Simulation summary

We ran PBE-1/2 on AlInN<sub>2</sub> (I-42d, tetragonal) and found that its lowest vertical gap relative to E<sub>g</sub> with the PBE-1/2 self-energy correction is 0.00 eV.